Simulation summary

Compound & System & Theory & Remark & Result \\
\hline
an O dangling bond (backed by one Si) near the interface of SiO2 on Si(001) (model 2) & 3.4 Å into the amorphous SiO2 from interface 2, total charge 0, reaction: O-H + H′2 → O-H′ + HH′ & RPBE & one path at one site in one model; the same calculation in HSE06 missed its lab check & activation barrier in the forward direction 2.44 eV; E_TS − E_FS 2.48 eV; reaction energy -0.04 eV \\
C dangling bond (backed by three Si) near the interface of nitrided SiO2 on 4H-SiC(11-20) & 0.7 Å into the 4H-SiC from interface 2, total charge 0, reaction: C• + H2 → C-H + H & RPBE & one path at one site in one model; the same calculation in HSE06 missed its lab check & activation barrier in the forward direction 0.63 eV; E_TS − E_FS 0.39 eV; reaction energy 0.24 eV \\
intact Hf–O bond near the amorphous HfO2/amorphous InGa3Zn2O8 interface & 1.7 Å into the amorphous HfO2 from interface 1, total charge 0, reaction: Hf-O + H2 → Hf-H + H-O & HSE06 & one path at one site in one model; not checked against measurements & activation barrier in the forward direction 1.30 eV; E_TS − E_FS 0.71 eV; reaction energy 0.59 eV \\
an O vacancy near the interface of amorphous SiO2 on amorphous InGaZnO4 & 2.2 Å into the amorphous InGaZnO4 from interface 1, total charge 0, reaction: the O vacancy + H2 → 2 H on its cations & r2SCAN+rVV10 & one path at one site in one model; may include a change elsewhere in the stack; not checked against measurements & activation barrier in the forward direction 0.68 eV; E_TS − E_FS 0.72 eV; reaction energy -0.04 eV \\
O-vacancy defect near the interface of an amorphous HfO2 film on amorphous SiO2 & 0.8 Å into the amorphous SiO2 from interface 1, total charge 0, reaction: the O vacancy + H2 → 2 H on its cations & HSE06 & one path at one site in one model; the bonds that change differ from those named; may include a change elsewhere in the stack; not checked against measurements & activation barrier in the forward direction 2.76 eV; E_TS − E_FS 1.89 eV; reaction energy 0.87 eV \\
Si DB (back bonds: 2 Ge, 1 Si) near the HfO2/SiO2/Si0.75Ge0.25(001) interface (Si0.75Ge0.25 pseudomorphic to Si) & 0.6 Å into the Si0.75Ge0.25 from interface 4, the lower (001) face of Si0.75Ge0.25 against SiO2, total charge +1, reaction: Si-H + H in a bond of the channel → bare Si + H2 & r2SCAN & one path at one site in one model; a lower spin state wasn't relaxed; the same calculation in HSE06 missed its lab check & activation barrier in the forward direction 0.77 eV; E_TS − E_FS 0.38 eV; reaction energy 0.38 eV \\
a Si dangling bond (backed by three Si) near the interface of SiO2 on Si0.75Ge0.25(001) strained to Si & 0.8 Å into the Si0.75Ge0.25 from interface 2, total charge 0, reaction: Si-H + H2O → Si-OH + H2 & HISS & one path at one site in one model; not checked against measurements & activation barrier in the forward direction 1.45 eV; E_TS − E_FS 1.57 eV; reaction energy -0.12 eV \\
Ge dangling bond, two Ge and one Si backbonds, near the SiO2/Si0.25Ge0.75(001) interface with relaxed Si0.25Ge0.75 & 0.5 Å into the Si0.25Ge0.75 from interface 2, total charge 0, reaction: Ge• + H2 → Ge-H + H & LC-ωPBE & one path at one site in one model; the released atom ends up bonded, not free; the reactants have a lower arrangement; the same calculation in HSE06 missed its lab check & activation barrier in the forward direction 0.63 eV; reaction energy -0.90 eV \\